compound & space group & case & method & remark & result \\
\hline
Sc$_3$As$_2$ & Pnma, No. 62 & after r2SCAN structural relaxation, unit cell with b < a < c & PBEsol & - & Sharvin conductance per unit area through the (001) plane 0.148 ×10¹⁵ S/m²; Sharvin conductance per unit area through the (100) plane 0.147 ×10¹⁵ S/m²; Sharvin conductance per unit area through the (010) plane 0.336 ×10¹⁵ S/m²; Sharvin conductance per unit area through the (110) plane 0.304 ×10¹⁵ S/m²; Sharvin conductance per unit area through the (101) plane 0.154 ×10¹⁵ S/m²; Sharvin conductance per unit area through the (011) plane 0.327 ×10¹⁵ S/m² \\
CrB-type strontium monosilicide & - & DFT-r2SCAN optimised structure, c$_0$ < a$_0$ < b$_0$ & PBEsol & - & Sharvin conductance per unit area through the (001) plane 0.270 ×10¹⁵ S/m²; Sharvin conductance per unit area through the (100) plane 0.182 ×10¹⁵ S/m²; Sharvin conductance per unit area through the (010) plane 0.124 ×10¹⁵ S/m²; Sharvin conductance per unit area through the (110) plane 0.182 ×10¹⁵ S/m²; Sharvin conductance per unit area through the (101) plane 0.243 ×10¹⁵ S/m²; Sharvin conductance per unit area through the (011) plane 0.259 ×10¹⁵ S/m² \\
SrPdGe$_3$ & I4mm, No. 107 & structure optimized with r2SCAN & r²SCAN & - & Sharvin conductance per unit area through the (001) plane 0.384 ×10¹⁵ S/m²; Sharvin conductance per unit area through the (100) plane 0.525 ×10¹⁵ S/m²; Sharvin conductance per unit area through the (110) plane 0.524 ×10¹⁵ S/m²; Sharvin conductance per unit area through the (101) plane 0.511 ×10¹⁵ S/m²; Sharvin conductance per unit area through the (111) plane 0.515 ×10¹⁵ S/m² \\
Pt$_5$AgP & P4/mmm, No. 123 & structure optimized with r2SCAN & HSE06 & the lattice has imaginary phonons at 295 K in one or more functionals & Sharvin conductance per unit area through the (001) plane 0.790 ×10¹⁵ S/m²; Sharvin conductance per unit area through the (100) plane 0.777 ×10¹⁵ S/m²; Sharvin conductance per unit area through the (110) plane 0.777 ×10¹⁵ S/m²; Sharvin conductance per unit area through the (101) plane 0.793 ×10¹⁵ S/m²; Sharvin conductance per unit area through the (111) plane 0.778 ×10¹⁵ S/m² \\
SrNiIn$_4$ & Cmcm, No. 63 & r2SCAN-relaxed structure, a < c < b & LAK & - & Sharvin conductance per unit area through the (001) plane 0.427 ×10¹⁵ S/m²; Sharvin conductance per unit area through the (100) plane 0.539 ×10¹⁵ S/m²; Sharvin conductance per unit area through the (010) plane 0.342 ×10¹⁵ S/m²; Sharvin conductance per unit area through the (110) plane 0.532 ×10¹⁵ S/m²; Sharvin conductance per unit area through the (101) plane 0.517 ×10¹⁵ S/m²; Sharvin conductance per unit area through the (011) plane 0.427 ×10¹⁵ S/m² \\
LaNiP & P6$_3$/mmc, No. 194 & structure optimized with r2SCAN & HSE06 & - & Sharvin conductance per unit area through the (0001) plane 0.148 ×10¹⁵ S/m²; Sharvin conductance per unit area through the (10$\bar{1}$0) plane 0.238 ×10¹⁵ S/m²; Sharvin conductance per unit area through the (11$\bar{2}$0) plane 0.238 ×10¹⁵ S/m²; Sharvin conductance per unit area through the (10$\bar{1}$1) plane 0.235 ×10¹⁵ S/m² \\
LuAl & Pbcm, No. 57 & DFT-r2SCAN optimised structure, c$_0$ < a$_0$ < b$_0$ & r²SCAN with spin–orbit coupling & - & Sharvin conductance per unit area through the (001) plane 0.391 ×10¹⁵ S/m²; Sharvin conductance per unit area through the (100) plane 0.255 ×10¹⁵ S/m²; Sharvin conductance per unit area through the (010) plane 0.262 ×10¹⁵ S/m²; Sharvin conductance per unit area through the (110) plane 0.270 ×10¹⁵ S/m²; Sharvin conductance per unit area through the (101) plane 0.338 ×10¹⁵ S/m²; Sharvin conductance per unit area through the (011) plane 0.366 ×10¹⁵ S/m² \\
CaNi$_2$P$_2$ & I4/mmm, No. 139 & structure optimized with r2SCAN & PBEsol & - & Sharvin conductance per unit area through the (001) plane 0.671 ×10¹⁵ S/m²; Sharvin conductance per unit area through the (100) plane 0.568 ×10¹⁵ S/m²; Sharvin conductance per unit area through the (110) plane 0.570 ×10¹⁵ S/m²; Sharvin conductance per unit area through the (101) plane 0.592 ×10¹⁵ S/m²; Sharvin conductance per unit area through the (111) plane 0.574 ×10¹⁵ S/m² \\
beta-NbPd3 & Pmmn & r2SCAN structure, axes c < a < b & HSE06 & - & Sharvin conductance per unit area through the (111) plane 0.410 ×10¹⁵ S/m² \\
Li$_2$AuIn & F$\bar{4}$3m, No. 216 & - & PBEsol & not checked against measurements & Sharvin conductance per unit area through the (001) plane 0.784 ×10¹⁵ S/m²; Sharvin conductance per unit area through the (110) plane 0.763 ×10¹⁵ S/m²; Sharvin conductance per unit area through the (111) plane 0.779 ×10¹⁵ S/m²; average Sharvin conductance per unit area over all plane orientations 0.774 ×10¹⁵ S/m² \\
ScAu$_2$ & I4/mmm, No. 139 & structure optimized with r2SCAN & PBEsol & - & Sharvin conductance per unit area through the (001) plane 0.422 ×10¹⁵ S/m²; Sharvin conductance per unit area through the (100) plane 0.448 ×10¹⁵ S/m²; Sharvin conductance per unit area through the (110) plane 0.487 ×10¹⁵ S/m²; Sharvin conductance per unit area through the (101) plane 0.462 ×10¹⁵ S/m²; Sharvin conductance per unit area through the (111) plane 0.481 ×10¹⁵ S/m² \\
Nb$_4$B$_3$C$_2$ & Cmcm, No. 63 & DFT-r2SCAN optimised structure, c$_0$ < a$_0$ < b$_0$ & r²SCAN with spin–orbit coupling & - & Sharvin conductance per unit area through the (111) plane 0.409 ×10¹⁵ S/m² \\